We ran r2SCAN on a Ga atom (bonded to 5 O; 3.07 Å from the defect) at interstitial H (charge +1; as a hydroxyl; nearest metals Zn at 2.4 Å, In at 2.7 Å, Zn at 2.9 Å, Ga at 3.0 Å and Zn at 3.0 Å) in non-crystalline InGaZnO₄ formed by cooling at 3 kelvin per picosecond (remark: such values missed their lab check; a learned potential made the glass; includes a lasting rearrangement of the glass) and found that its C_Q(⁷¹Ga) is -6.0 MHz and its quadrupolar asymmetry parameter η_Q is 0.46.